[r²SCAN with HSE06 band edges] Cu2WO4 (P-1), iron on the copper site (FeCu), on the 2i (0.22, 0.7, 0.4) site: unpaired electrons (charge +1) = 4, unpaired electrons (charge 0) = 3, unpaired electrons (charge -1) = 2
[r²SCAN with HSE06 band edges] Y(SeO3)F (P21/m), O vacancy, site 2e at 0.08 0.25 0.48 (remark: further charges may be stable): unpaired electrons (charge +2) = 0.00, unpaired electrons (charge +1) = 1, unpaired electrons (charge 0) = 0.00